Task: estimate the rVV10 result for the $\mathrm{Cr_{V}}$ defect (next to 4 Se and 2 Te) in monoclinic Mo$_{2}$V$_{2}$Se$_{7}$Te (Cm, No. 8) (1 of 4 replaced).
Answer: DOS within ~0.4 eV of E$_{F}$ 0.318 states/eV per atom, spin polarisation near the Fermi level -33.38 %, total magnetic moment per cell 2.761 μ_B and highest spin magnetic moment among all atomic sites 1.605 μ_B

Q: What does r²SCAN give for the $\mathrm{Au_{Co}}$ defect in orthorhombic hafnium cobalt silicide (HfCoSi) (Pnma, No. 62) (1 of 8 replaced)?
A: The DOS within ~0.4 eV of E$_{F}$ is 0.624 states/eV per atom.

Q: What does PBEsol give for W substituting for Mn in MnAl12 (Im-3) (1 in 4)?
A: The DOS within ~0.4 eV of E$_{F}$ is 0.310 states/eV per atom.

Task: estimate the PBEsol result for cubic tantalum (Im$\bar{3}$m, No. 229).
Answer: DOS within ~0.4 eV of E$_{F}$ 1.336 states/eV per atom, isotropic shear modulus μ (Hill approximation) 64.17 GPa, aggregate Young's modulus Y (VRH) 174.3 GPa, elastic modulus C$_{11}$ 277.3 GPa, elastic modulus C$_{12}$ 169.3 GPa and elastic modulus C$_{44}$ 72.02 GPa
In experiments on it, the shear modulus is 68.9 GPa (293 K, isotropic aggregate), the Young's modulus is 185 GPa (bcc, 293 K), the C11 is 267 GPa (single crystal, 300 K), the C12 is 161 GPa (single crystal, 300 K) and the C44 is 82.5 GPa (single crystal).

Task: estimate the LDA result for the $\mathrm{Ge_{Co}}$ defect in beta-cobalt aluminide (1 of 16 replaced).
Answer: DOS within ~0.4 eV of E$_{F}$ 0.566 states/eV per atom, total magnetic moment per cell 0.000 μ_B and highest spin magnetic moment among all atomic sites 0.000 μ_B

Task: estimate the optPBE-vdW result for the $\mathrm{H_{i}}^{×}$ defect in hexagonal lanthanum nickel silicide (LaNi$_{6}$Si$_{4}$) (P$\bar{6}$m2, No. 187) (33 atoms per supercell).
Answer: DOS within ~0.4 eV of E$_{F}$ 0.551 states/eV per atom

Q: What does r²SCAN+SOC give for tetragonal calcium platinum gold nitride (Ca$_{2}$PtAuN) (P4/mmm, No. 123)?
A: The DOS within ~0.4 eV of E$_{F}$ is 0.401 states/eV per atom.

Task: estimate the LDA result for cubic calcium rhodium boride (Ca$_{2}$Rh$_{6}$B) (Fm$\bar{3}$m, No. 225).
Answer: DOS within ~0.4 eV of E$_{F}$ 0.844 states/eV per atom

Q: What does r²SCAN give for Hg substituting for In in rock-salt InAs (Fm-3m) (1 in 16)?
A: The DOS within ~0.4 eV of E$_{F}$ is 0.494 states/eV per atom.

Task: estimate the r²SCAN result for the $\mathrm{V_{Ge}}^{×}$ defect (site 3 of 8) in monoclinic ordered Sn$_{0.2}$Ge$_{0.8}$ (Cm, No. 8) (30 atoms per supercell) (remark: doubtful: a label or description may not fit the structure that was computed).
Answer: DOS within ~0.4 eV of E$_{F}$ 0.208 states/eV per atom

Task: estimate the r²SCAN result for tetragonal scandium niobium germanide (ScNbGe) (I4/mmm, No. 139).
Answer: DOS within ~0.4 eV of E$_{F}$ 0.813 states/eV per atom

Q: What does r²SCAN give for the $\mathrm{Ir_{Ni}}$ defect (site 1 of 2) in rhombohedral strontium nickel oxide (SrNi$_{4}$O$_{8}$) (R$\bar{3}$m, No. 166) (1 of 8 replaced)?
A: The DOS within ~0.4 eV of E$_{F}$ is 0.436 states/eV per atom, the spin polarisation near the Fermi level is 48.51 %, the total magnetic moment per cell is 2.806 μ_B and the highest spin magnetic moment among all atomic sites is 1.622 μ_B.

Q: What does WC give for rhombohedral intermetallic Sc$_{3}$Pd$_{4}$Ag (R$\bar{3}$m, No. 166)?
A: The DOS within ~0.4 eV of E$_{F}$ is 0.606 states/eV per atom.

Task: estimate the r²SCAN result for the $\mathrm{Rh_{Ir}}$ defect in tetragonal intermetallic VMnIr$_{2}$ (P4/mmm, No. 123) (1 of 16 replaced) (remark: doubtful).
Answer: DOS within ~0.4 eV of E$_{F}$ 0.826 states/eV per atom, spin polarisation near the Fermi level -35.12 %, total magnetic moment per cell 15.22 μ_B and highest spin magnetic moment among all atomic sites 3.264 μ_B

Q: What does rVV10 give for orthorhombic Zr$_{2}$Fe$_{8}$SiGe$_{3}$ (Amm2, No. 38)?
A: The DOS within ~0.4 eV of E$_{F}$ is 0.904 states/eV per atom, the spin polarisation near the Fermi level is -3.12 % and the highest spin magnetic moment among all atomic sites is 0.996 μ_B.

Q: What does HSE06 give for the $\mathrm{Ni_{Si}}$ defect in hexagonal hafnium silicide (Hf$_{5}$Si$_{3}$) (P6$_{3}$/mcm, No. 193) (1 of 12 replaced)?
A: The DOS within ~0.4 eV of E$_{F}$ is 0.409 states/eV per atom.

Task: estimate the r²SCAN result for ScPdSi (Pnma).
Answer: DOS within ~0.4 eV of E$_{F}$ 0.528 states/eV per atom

Task: estimate the PBEsol result for the $\mathrm{Cl_{O}}$ defect in spinel Mg$_{2}$VO$_{4}$ (1 of 16 replaced).
Answer: DOS within ~0.4 eV of E$_{F}$ 0.361 states/eV per atom, spin polarisation near the Fermi level 99.74 %, total magnetic moment per cell 5 μ_B and highest spin magnetic moment among all atomic sites 1.342 μ_B

Q: What does vdW-DF-C09 give for a neutral O vacancy (site 2 of 5) in CdSn7O8 (Pmm2) (32-atom cell) (remark: doubtful: the average over energy may be far from the value at the Fermi level itself, and can even change the other way)?
A: The DOS within ~0.4 eV of E$_{F}$ is 0.093 states/eV per atom.

Q: What does HSE06 give for the $\mathrm{Mg_{Zr}}^{×}$ defect (6-fold site) in hexagonal magnesium zirconium carbide (MgZr$_{3}$C$_{2}$) (P6$_{3}$/mmc, No. 194) (36 atoms per supercell)?
A: The DOS within ~0.4 eV of E$_{F}$ is 0.444 states/eV per atom.

Task: estimate the rVV10 result for the $\mathrm{Xe_{i}}^{×}$ defect in orthorhombic ordered TiCl$_{1.5}$I$_{1.5}$ (Amm2, No. 38) (32 atoms per supercell).
Answer: DOS within ~0.4 eV of E$_{F}$ 0.855 states/eV per atom, spin polarisation near the Fermi level 8.10 %, total magnetic moment per cell 0.620 μ_B and highest spin magnetic moment among all atomic sites 0.092 μ_B

Task: estimate the HSE06 result for B2 TiRu.
Answer: DOS within ~0.4 eV of E$_{F}$ 0.159 states/eV per atom

Q: What does PBEsol give for In substituting for Ni in Sr3NiIrO6 (R-3c) (1 in 4) (remark: doubtful: the moment doesn't fit the electron count, so bands are partly filled on this k-mesh)?
A: The DOS within ~0.4 eV of E$_{F}$ is 0.512 states/eV per atom, the spin polarisation near the Fermi level is -0.77 %, the total magnetic moment per cell is 3.546 μ_B and the highest spin magnetic moment among all atomic sites is 1.289 μ_B.

Task: estimate the HSE06 result for the $\mathrm{Si_{Sb}}$ defect in orthorhombic lanthanum nickel antimonide (La$_{5}$Ni$_{2}$Sb) (Fmmm, No. 69) (1 of 4 replaced).
Answer: DOS within ~0.4 eV of E$_{F}$ 0.827 states/eV per atom

Task: estimate the PBEsol result for In substituting for Si (site 3 of 3) in Ti3Ta3Si4 (C2) (1 in 12).
Answer: DOS within ~0.4 eV of E$_{F}$ 0.407 states/eV per atom

Task: estimate the PBEsol result for the $\mathrm{Al_{Ru}}^{×}$ defect (site 1 of 2) in tetragonal intermetallic Ru$_{3}$RhAl$_{4}$ (I4/mmm, No. 139) (40 atoms per supercell).
Answer: DOS within ~0.4 eV of E$_{F}$ 0.518 states/eV per atom

Q: What does vdW-DF-cx give for orthorhombic hafnium ruthenium silicide (HfRuSi) (Pnma, No. 62)?
A: The DOS within ~0.4 eV of E$_{F}$ is 0.450 states/eV per atom.

Task: estimate the rVV10 result for orthorhombic tungsten titanium molybdenum sulfide (W$_{2}$TiMoS$_{8}$) (Pmm2, No. 25).
Answer: DOS within ~0.4 eV of E$_{F}$ 0.305 states/eV per atom

Task: estimate the LDA result for hexagonal intermetallic Sc$_{6}$MnBi$_{2}$ (P$\bar{6}$2m, No. 189).
Answer: DOS within ~0.4 eV of E$_{F}$ 0.868 states/eV per atom

Q: What does SCAN+rVV10 give for trigonal intermetallic NbMn$_{8}$Ru$_{3}$ (P3m1, No. 156)?
A: The DOS within ~0.4 eV of E$_{F}$ is 1.035 states/eV per atom.

Task: estimate the rev-vdW-DF2 result for a neutral Ta vacancy (site 1 of 2) in Ta3V2N5 (P-6m2) (40-atom cell).
Answer: DOS within ~0.4 eV of E$_{F}$ 0.225 states/eV per atom

Task: estimate the HISS result for the $\mathrm{Al_{Zn}}$ defect (site 3 of 3) in tetragonal calcium zinc gallium silicide (Ca$_{2}$Zn$_{4}$Ga$_{3}$Si) (P$\bar{4}$m2, No. 115) (1 of 12 replaced).
Answer: DOS within ~0.4 eV of E$_{F}$ 0.243 states/eV per atom